Within HSE06, Hf3ZrO8 (I-42m) is found to have an alloy formation enthalpy from the P42/nmc parent compounds HfO2 and ZrO2 of 0.695 meV atom⁻¹.
HfZrO4 (HZO) (#88) was studied in SevenNet-l3i5 (machine-learned potential), where its alloy formation enthalpy from the P42/nmc parent compounds HfO2 and ZrO2 equals 0.644 meV atom⁻¹.
HfZr3O8 (I-42m) was studied in SevenNet-l3i5 (machine-learned potential), where its alloy formation enthalpy from the P42/nmc parent compounds HfO2 and ZrO2 equals 0.820 meV atom⁻¹.